Relaxed structures from a DFT study of Ta on Si's site at the Si core of the 30° Shockley partial in SiC (F-43m)

They can include metastable forms and reference structures, such as a clean host or a free molecule. Learned potentials proposed many of the starting structures, and made any amorphous part.

The defect in the dipole's cell (C288Si287Ta, charge -1, net moment 0.2 μB), relaxed in r2SCAN:
576
Lattice="16.4965 -15.1155 0.7512 15.6266 15.1155 -0.6638 0 0 12.3218" pbc="T T T"
C 9.609 7.227 -0.282
Si 20.339 5.346 -0.166
C 20.321 7.226 -0.171
Si 11.408 7.845 -0.195
Si 22.091 7.861 -0.224
C 11.429 9.738 -0.176
Si 13.272 2.822 -0.096
C 13.224 4.707 -0.148
C 18.572 4.713 -0.127
Si 15.003 5.334 -0.127
C 14.988 7.222 -0.136
Si 16.767 7.848 -0.13
C 16.774 9.736 -0.104
Si 13.224 10.369 -0.11
Si 18.55 10.361 -0.121
C 18.573 12.247 -0.068
Si 11.668 0.299 0.04
C 13.281 12.264 -0.035
Si 15.077 12.898 -0.016
C 9.974 -0.363 0.116
C 24.152 -2.801 0.236
Si 9.99 -2.251 0.232
Si 20.613 -2.191 0.158
Si 8.253 -4.813 0.371
Si 24.278 -4.697 0.355
C 8.274 -2.993 0.365
C 6.463 -5.39 0.457
Si 4.709 -2.233 0.551
Ta 26.112 -2.132 0.641
C 4.737 -0.337 0.662
Si 3.051 0.319 0.749
C 31.687 -0.32 0.852
Si 29.932 0.323 0.91
C 3.239 2.21 0.918
C 26.332 -0.12 1.048
Si 5.061 2.821 0.977
C 5.099 4.713 1.058
Si 26.526 2.9 1.151
C 26.545 4.772 1.179
Si 6.907 5.32 1.186
Si 8.709 7.876 1.228
C 7.369 -0.501 1.263
C 8.786 2.145 1.317
C 24.742 2.379 1.274
C 10.526 4.701 1.323
Si 22.993 5.391 1.293
C 22.982 7.259 1.3
Si 10.567 2.808 1.381
Si 21.269 2.845 1.401
C 15.903 4.709 1.421
C 21.235 4.73 1.366
Si 12.316 5.329 1.376
Si 17.677 5.337 1.413
C 12.307 7.22 1.359
C 17.658 7.222 1.405
Si 14.094 7.849 1.401
Si 19.432 7.849 1.38
C 14.11 9.741 1.43
C 19.432 9.731 1.401
Si 15.896 10.369 1.448
C 23.09 -0.301 1.487
Si 19.597 0.318 1.544
C 14.18 2.193 1.468
C 19.514 2.204 1.461
Si 15.951 2.822 1.468
C 15.942 12.26 1.513
Si 17.726 12.895 1.5
C 12.524 -0.326 1.618
C 17.842 -0.319 1.577
Si 9.003 0.27 1.572
Si 14.28 0.307 1.579
Si 24.71 0.575 1.648
C 14.402 -12.896 1.703
Si 16.187 -12.269 1.679
C 16.232 -10.38 1.737
Si 18.019 -9.754 1.746
Si 16.218 -4.719 1.738
C 16.168 -2.835 1.686
Si 12.61 -2.209 1.707
Si 17.936 -2.204 1.678
Si 23.298 -2.162 1.75
Si 12.691 -9.731 1.788
C 12.69 -7.852 1.803
C 18.03 -7.865 1.767
Si 14.465 -7.228 1.77
Si 19.818 -7.24 1.798
C 14.444 -5.346 1.755
C 19.804 -5.349 1.775
Si 10.888 -4.732 1.821
Si 21.589 -4.716 1.817
C 10.854 -2.852 1.784
C 21.529 -2.825 1.752
Si 7.361 -2.302 1.845
C 23.416 -7.885 1.911
Si 9.135 -7.244 1.903
C 9.124 -5.377 1.914
C 25.22 -5.316 1.942
Si 5.577 -4.763 2.012
C 5.591 -2.891 2.041
Si 27.037 -4.734 2.107
Si 5.8 0.275 2.118
C 27.163 -2.845 2.274
Si 28.935 -2.205 2.29
C 2.194 -0.325 2.282
Si 0.448 0.317 2.334
C 29.039 -0.306 2.437
C 5.99 2.154 2.508
Si 27.315 0.382 2.558
C 27.391 2.265 2.678
Si 25.66 5.393 2.742
Si 7.819 2.746 2.78
Si 23.884 2.964 2.842
C 7.814 4.665 2.762
C 23.874 4.813 2.827
Si 9.608 5.322 2.834
C 9.61 7.231 2.798
C 22.162 2.229 2.944
C 13.221 4.704 2.932
Si 20.341 5.349 2.914
C 14.989 7.222 2.943
C 20.324 7.231 2.909
Si 11.408 7.849 2.886
Si 22.094 7.87 2.856
C 11.43 9.744 2.909
Si 22.22 0.335 3.041
C 11.482 2.183 2.963
C 16.855 2.197 3.018
Si 13.266 2.816 2.986
Si 18.617 2.83 2.995
C 18.574 4.715 2.952
Si 15.002 5.333 2.954
Si 16.77 7.85 2.95
C 16.781 9.74 2.976
Si 13.226 10.372 2.975
Si 18.561 10.367 2.959
C 18.605 12.259 3.011
C 15.19 -0.322 3.124
C 20.483 -0.309 3.112
Si 11.585 0.302 3.133
Si 16.942 0.311 3.104
C 13.296 12.265 3.066
Si 15.079 12.898 3.077
C 17.062 -12.902 3.208
Si 18.859 -12.273 3.217
C 13.509 -2.84 3.246
C 18.846 -2.833 3.243
Si 15.269 -2.206 3.214
C 9.791 -0.343 3.217
Si 13.538 -12.248 3.268
C 13.573 -10.364 3.313
C 18.907 -10.383 3.287
Si 20.704 -9.761 3.339
Si 15.35 -9.742 3.287
C 15.356 -7.857 3.306
Si 17.136 -7.232 3.304
C 11.785 -5.355 3.346
C 17.119 -5.347 3.287
Si 13.552 -4.721 3.297
Si 18.898 -4.718 3.299
Si 9.945 -2.218 3.317
Si 20.616 -2.193 3.255
C 10.031 -7.86 3.417
C 20.723 -7.864 3.352
Si 11.802 -7.23 3.356
Si 22.518 -7.235 3.423
C 22.523 -5.325 3.384
Si 24.32 -4.669 3.448
C 24.343 -2.739 3.375
C 6.455 -5.372 3.538
Si 8.218 -4.733 3.458
C 8.18 -2.816 3.457
Si 4.772 -2.242 3.627
Si 26.2 -2.173 3.749
C 4.95 -0.349 3.718
Si 3.151 0.304 3.812
C 31.665 -0.32 3.94
Si 29.919 0.326 4.002
Si 24.766 0.542 3.988
C 3.263 2.199 3.992
C 26.419 -0.3 4.072
Si 5.076 2.812 4.05
C 5.106 4.709 4.131
Si 26.539 2.921 4.244
C 26.549 4.785 4.265
Si 6.909 5.32 4.262
Si 8.71 7.875 4.31
C 8.751 2.127 4.416
C 24.781 2.359 4.36
C 10.518 4.692 4.404
C 21.232 4.732 4.447
Si 22.989 5.398 4.383
C 12.306 7.217 4.437
C 22.98 7.263 4.382
C 14.182 2.192 4.544
C 19.509 2.206 4.542
Si 10.553 2.795 4.468
Si 15.952 2.822 4.546
Si 21.263 2.848 4.486
C 15.904 4.708 4.501
Si 12.313 5.324 4.455
Si 17.677 5.336 4.493
C 17.658 7.221 4.486
Si 14.095 7.845 4.481
Si 19.432 7.848 4.461
C 14.113 9.737 4.51
C 19.43 9.728 4.485
Si 15.899 10.367 4.527
C 23.19 -0.27 4.598
Si 14.283 0.306 4.64
Si 19.585 0.319 4.634
C 15.951 12.258 4.592
Si 17.733 12.895 4.575
C 12.531 -0.329 4.665
C 17.834 -0.318 4.661
C 14.402 -12.895 4.788
Si 16.186 -12.266 4.762
C 16.232 -10.377 4.818
Si 18.019 -9.748 4.827
C 18.033 -7.86 4.847
C 14.445 -5.345 4.839
Si 16.219 -4.718 4.82
C 10.855 -2.857 4.838
C 16.167 -2.834 4.769
C 21.574 -2.808 4.826
Si 12.609 -2.212 4.774
Si 17.935 -2.203 4.76
Si 8.931 0.262 4.824
Si 12.695 -9.726 4.871
C 12.692 -7.849 4.887
Si 14.467 -7.227 4.852
Si 19.823 -7.233 4.879
C 19.815 -5.341 4.856
Si 10.889 -4.735 4.887
Si 21.605 -4.702 4.897
Si 23.364 -2.138 4.851
C 23.418 -7.884 4.99
Si 9.134 -7.245 4.965
C 9.124 -5.38 4.96
C 25.222 -5.326 5.029
Si 5.574 -4.768 5.105
Si 7.339 -2.295 5.106
Si 27.028 -4.727 5.19
C 5.579 -2.9 5.154
C 27.071 -2.831 5.293
C 2.207 -0.323 5.328
Si 28.89 -2.208 5.359
Si 0.456 0.317 5.392
Si 5.723 0.292 5.371
C 29.011 -0.311 5.53
Si 27.254 0.343 5.626
C 5.957 2.178 5.606
C 7.341 -0.489 5.685
C 27.38 2.236 5.749
C 7.808 4.673 5.844
Si 25.653 5.395 5.824
Si 7.799 2.76 5.871
Si 23.892 2.914 5.907
C 23.877 4.786 5.9
Si 9.606 5.321 5.916
C 9.61 7.228 5.878
Si 22.09 7.863 5.939
C 11.499 2.183 6.041
C 22.158 2.229 6.018
C 13.225 4.704 6.01
C 18.571 4.714 6.034
Si 15.004 5.333 6.033
Si 20.338 5.347 5.995
C 14.99 7.22 6.023
C 20.321 7.227 5.991
Si 11.407 7.847 5.963
Si 16.769 7.847 6.031
C 11.429 9.743 5.982
Si 18.552 10.361 6.04
Si 22.25 0.345 6.103
C 16.851 2.196 6.1
Si 13.273 2.82 6.064
Si 18.613 2.829 6.077
C 16.777 9.734 6.057
Si 13.224 10.367 6.051
C 18.577 12.246 6.095
C 13.277 12.259 6.129
Si 15.076 12.897 6.148
C 15.171 -0.321 6.206
C 20.498 -0.304 6.175
Si 11.668 0.299 6.201
Si 16.931 0.31 6.185
C 17.067 -12.903 6.284
Si 13.531 -12.261 6.349
Si 18.864 -12.274 6.293
C 13.497 -2.836 6.327
C 18.854 -2.831 6.318
Si 15.26 -2.205 6.294
Si 20.628 -2.188 6.325
C 9.974 -0.364 6.277
C 13.568 -10.373 6.394
C 18.909 -10.384 6.362
Si 20.706 -9.766 6.416
Si 15.348 -9.746 6.369
C 15.356 -7.86 6.387
C 20.723 -7.869 6.432
Si 11.797 -7.227 6.437
Si 17.137 -7.232 6.384
C 11.775 -5.349 6.427
C 17.121 -5.347 6.367
Si 13.546 -4.718 6.377
Si 18.901 -4.717 6.378
Si 9.99 -2.251 6.393
C 10.021 -7.848 6.499
Si 22.517 -7.24 6.504
C 22.52 -5.332 6.467
Si 8.253 -4.813 6.532
Si 24.315 -4.68 6.533
C 8.274 -2.993 6.526
C 24.322 -2.757 6.473
C 6.463 -5.389 6.619
Si 4.712 -2.234 6.713
Si 26.15 -2.175 6.811
C 4.738 -0.337 6.823
Si 3.052 0.319 6.91
C 31.686 -0.322 7.013
C 26.306 -0.287 7.134
Si 29.93 0.317 7.07
C 3.239 2.21 7.08
Si 5.061 2.821 7.138
C 5.099 4.713 7.219
Si 26.522 2.895 7.312
C 26.543 4.767 7.34
Si 6.906 5.319 7.347
C 7.369 -0.501 7.424
C 24.75 2.348 7.428
Si 8.709 7.868 7.392
C 8.785 2.144 7.477
Si 10.567 2.807 7.541
C 10.526 4.698 7.482
C 21.232 4.73 7.527
Si 12.317 5.324 7.532
Si 22.991 5.391 7.455
C 12.31 7.211 7.512
C 22.981 7.258 7.462
Si 19.432 7.849 7.542
C 23.084 -0.307 7.648
C 14.179 2.193 7.628
C 19.512 2.205 7.621
Si 15.95 2.822 7.629
Si 21.266 2.846 7.562
C 15.903 4.709 7.582
Si 17.676 5.337 7.574
C 17.658 7.222 7.567
Si 14.095 7.844 7.559
C 14.112 9.736 7.587
C 19.432 9.73 7.563
Si 15.897 10.366 7.607
C 17.838 -0.319 7.736
Si 9.003 0.269 7.733
Si 14.279 0.307 7.74
Si 19.592 0.319 7.703
C 15.944 12.257 7.671
Si 17.728 12.893 7.66
Si 16.187 -12.271 7.841
C 16.165 -2.836 7.843
Si 17.932 -2.205 7.833
C 12.524 -0.326 7.779
Si 24.725 0.527 7.762
C 14.403 -12.902 7.865
C 16.231 -10.382 7.898
Si 18.019 -9.754 7.907
Si 12.689 -9.735 7.949
C 18.031 -7.865 7.927
Si 14.464 -7.23 7.931
C 14.443 -5.348 7.916
C 19.808 -5.348 7.936
Si 16.217 -4.719 7.897
C 10.854 -2.852 7.945
C 21.549 -2.823 7.906
Si 12.609 -2.21 7.868
Si 23.328 -2.161 7.924
C 12.689 -7.856 7.964
Si 19.82 -7.239 7.959
Si 10.887 -4.732 7.982
Si 21.594 -4.713 7.978
Si 7.362 -2.302 8.006
C 23.415 -7.887 8.073
Si 9.133 -7.243 8.065
C 9.123 -5.376 8.076
C 25.22 -5.335 8.11
Si 5.577 -4.762 8.174
C 5.593 -2.891 8.203
Si 27.029 -4.739 8.26
C 27.068 -2.843 8.332
Si 5.8 0.274 8.279
Si 28.888 -2.222 8.427
C 2.193 -0.327 8.443
Si 0.445 0.315 8.495
C 29.028 -0.325 8.589
Si 27.292 0.317 8.688
C 5.989 2.152 8.669
C 27.376 2.221 8.822
Si 7.818 2.743 8.941
C 7.813 4.661 8.923
Si 25.658 5.388 8.901
Si 23.886 2.946 8.995
C 23.874 4.8 8.983
Si 9.607 5.315 8.995
C 9.609 7.22 8.958
Si 11.409 7.832 9.036
Si 22.093 7.869 9.018
C 11.433 9.714 9.046
C 11.482 2.182 9.125
C 22.159 2.226 9.101
Si 13.266 2.815 9.147
C 13.22 4.703 9.093
C 18.572 4.715 9.114
Si 15.002 5.332 9.115
Si 20.34 5.349 9.075
C 14.988 7.221 9.104
C 20.323 7.231 9.071
Si 16.769 7.849 9.111
C 16.78 9.739 9.137
Si 13.222 10.36 9.128
Si 18.56 10.366 9.12
Si 22.21 0.332 9.194
C 16.854 2.196 9.18
Si 18.615 2.83 9.156
C 13.28 12.255 9.201
C 18.605 12.258 9.172
Si 15.069 12.894 9.224
C 15.188 -0.323 9.285
C 20.475 -0.312 9.267
Si 11.585 0.301 9.294
Si 16.941 0.31 9.264
C 17.062 -12.905 9.369
Si 13.528 -12.267 9.425
Si 18.858 -12.275 9.379
C 18.905 -10.385 9.448
Si 15.345 -9.75 9.448
C 17.114 -5.35 9.446
C 13.508 -2.842 9.406
C 18.834 -2.836 9.393
Si 15.268 -2.207 9.374
Si 20.601 -2.198 9.4
C 9.791 -0.343 9.378
C 13.565 -10.377 9.473
Si 20.702 -9.764 9.5
C 15.352 -7.863 9.467
C 20.719 -7.869 9.513
Si 11.801 -7.233 9.517
Si 17.133 -7.236 9.464
C 11.784 -5.357 9.506
C 22.516 -5.334 9.546
Si 13.551 -4.722 9.457
Si 18.893 -4.721 9.457
C 24.317 -2.755 9.543
Si 9.945 -2.218 9.478
C 10.029 -7.864 9.577
Si 22.514 -7.242 9.585
Si 8.218 -4.733 9.619
Si 24.311 -4.684 9.61
C 8.18 -2.816 9.618
C 6.455 -5.372 9.7
Si 4.771 -2.243 9.789
Si 26.176 -2.206 9.867
C 4.949 -0.349 9.879
Si 3.149 0.303 9.972
C 31.658 -0.325 10.097
Si 24.764 0.518 10.125
C 26.408 -0.334 10.242
Si 29.909 0.317 10.158
C 3.262 2.197 10.153
Si 5.075 2.809 10.211
C 5.103 4.705 10.292
Si 26.535 2.903 10.395
C 26.547 4.773 10.419
Si 6.906 5.314 10.423
C 24.778 2.336 10.515
Si 22.99 5.393 10.539
C 22.981 7.259 10.541
Si 8.704 7.863 10.47
C 8.751 2.125 10.577
Si 10.553 2.793 10.63
Si 21.263 2.846 10.644
C 10.517 4.69 10.566
C 21.232 4.73 10.607
Si 12.312 5.323 10.617
C 12.304 7.214 10.598
C 17.657 7.221 10.647
Si 14.093 7.845 10.641
Si 19.431 7.848 10.622
C 19.429 9.728 10.647
C 23.176 -0.279 10.744
C 14.182 2.192 10.706
C 19.509 2.204 10.702
Si 15.952 2.822 10.708
C 15.903 4.709 10.663
Si 17.676 5.336 10.654
C 14.109 9.737 10.669
Si 15.896 10.367 10.686
C 15.944 12.258 10.746
Si 17.728 12.895 10.732
C 12.531 -0.329 10.827
C 17.833 -0.32 10.822
Si 14.283 0.306 10.802
Si 19.584 0.317 10.793
C 14.396 -12.903 10.944
Si 16.181 -12.271 10.921
C 16.165 -2.836 10.928
Si 12.61 -2.213 10.935
Si 17.931 -2.205 10.918
C 16.228 -10.382 10.979
Si 18.015 -9.753 10.987
Si 12.691 -9.732 11.03
C 12.69 -7.854 11.047
C 18.028 -7.865 11.007
Si 14.464 -7.23 11.013
Si 19.816 -7.24 11.039
C 14.443 -5.348 10.999
C 19.802 -5.349 11.015
Si 10.889 -4.736 11.048
Si 16.216 -4.72 10.98
C 10.855 -2.858 11
C 21.521 -2.818 10.963
Si 23.292 -2.158 10.979
Si 8.931 0.261 10.985
Si 9.134 -7.247 11.125
C 9.124 -5.381 11.121
Si 21.586 -4.711 11.053
C 23.412 -7.894 11.151
C 25.212 -5.345 11.187
Si 5.574 -4.768 11.266
Si 27.034 -4.782 11.324
C 5.579 -2.901 11.315
C 27.122 -2.924 11.341
Si 7.338 -2.295 11.268
Si 28.895 -2.218 11.501
C 2.204 -0.324 11.487
Si 5.722 0.291 11.532
Si 0.452 0.315 11.551
C 29.009 -0.32 11.691
C 7.341 -0.489 11.846
Si 27.257 0.337 11.796
C 5.957 2.177 11.768
C 27.383 2.242 11.899
Si 7.799 2.76 12.032
C 7.808 4.671 12.005
Si 25.655 5.391 11.981
Si 23.89 2.912 12.063
C 23.878 4.784 12.056
Si 9.605 5.32 12.078
C 11.499 2.184 12.203
C 22.158 2.227 12.177
Si 18.615 2.828 12.238
C 20.499 -0.306 12.335
Si 16.933 0.309 12.347
Si 22.252 0.344 12.258
C 16.852 2.196 12.261
C 17.064 -12.905 12.443
C 15.173 -0.321 12.368
Si 13.529 -12.26 12.506
Si 18.861 -12.277 12.453
C 18.905 -10.388 12.522
Si 15.347 -9.747 12.529
C 15.354 -7.861 12.548
Si 17.134 -7.234 12.545
C 17.117 -5.349 12.528
Si 13.546 -4.719 12.538
Si 18.896 -4.72 12.539
C 13.498 -2.837 12.488
C 18.844 -2.834 12.479
Si 15.262 -2.205 12.456
C 13.568 -10.371 12.554
Si 20.702 -9.771 12.576
C 20.715 -7.878 12.592
Si 11.797 -7.228 12.598
C 22.495 -5.355 12.624
C 11.775 -5.35 12.588
C 10.022 -7.85 12.658
Si 22.506 -7.253 12.663
